compound & case & method & remark & isotropic static electronic polarizability [Å³] \\
\hline
gaseous BCl2(Me-amd) & name: dichloro(N,N'-dimethylacetamidinato)borane & ωB97M-V without VV10//ωB97X-D3(BJ) & not checked against measurements & 16.0 \\
gaseous ReOF4 & name: tetrafluorooxorhenium & ωB97M-V without VV10//ωB97X-D3(BJ) & not checked against measurements & 6.47 \\
gaseous Ir(MeCp)(CO) & name: carbonyl(methylcyclopentadienyl)iridium & ωB97M-V without VV10//ωB97X-D3(BJ) & not checked against measurements; a ground state's spin is unsure & 18.0 \\
gaseous ZnH(SH) & name: hydrido(sulfanyl)zinc & ωB97M-V without VV10//ωB97X-D3(BJ) & not checked against measurements & 7.32 \\
gaseous TaI4 & name: tantalum tetraiodide & ωB97M-V without VV10//ωB97X-D3(BJ) & not checked against measurements & 28.5 \\
gaseous AlMe2(vinyl) & name: dimethyl(vinyl)aluminium & ωB97M-V without VV10//ωB97X-D3(BJ) & not checked against measurements & 11.6 \\
gaseous IF & name: iodine monofluoride & ωB97M-V without VV10//ωB97X-D3(BJ) & not checked against measurements & 5.11 \\
gaseous MnBr(CO)3 & name: bromotricarbonylmanganese & ωB97M-V without VV10//ωB97X-D3(BJ) & not checked against measurements & 14.4 \\
gaseous SiMe2Cl & name: chlorodimethylsilicon & ωB97M-V without VV10//ωB97X-D3(BJ) & not checked against measurements & 10.6 \\
gaseous Zr(OMe)4(OH2) & name: aquatetramethoxozirconium & ωB97M-V without VV10//ωB97X-D3(BJ) & not checked against measurements & 17.9 \\
gaseous HfCl2(OtBu) & name: (tert-butoxo)dichlorohafnium & ωB97M-V without VV10//ωB97X-D3(BJ) & not checked against measurements & 19.0 \\
gaseous Zn(MeCp) & name: (methylcyclopentadienyl)zinc & ωB97M-V without VV10//ωB97X-D3(BJ) & not checked against measurements & 14.6 \\
gaseous Mo(NtBu)2(NMe2)2 & name: bis(tert-butylimido)bis(dimethylamido)molybdenum & ωB97M-V without VV10//ωB97X-D3(BJ) & not checked against measurements & 35.6 \\
gaseous CoOI2 & name: diiodooxocobalt & ωB97M-V without VV10//ωB97X-D3(BJ) & not checked against measurements; a ground state's spin is unsure & 17.8 \\
gaseous NbO(OH) & name: hydroxooxoniobium & ωB97M-V without VV10//ωB97X-D3(BJ) & not checked against measurements & 10.2 \\
gaseous CoCp(CO) & name: carbonyl(cyclopentadienyl)cobalt & ωB97M-V without VV10//ωB97X-D3(BJ) & not checked against measurements & 14.4 \\